Compound; Space group; Functional; Density of states N(E) averaged over approximately E_F ± 0.2 eV [states/eV per atom]; Average electron speed at the Fermi level [10⁵ m/s]
monoclinic Mo3Ir; P2/m; HSE06; 0.723; 5.126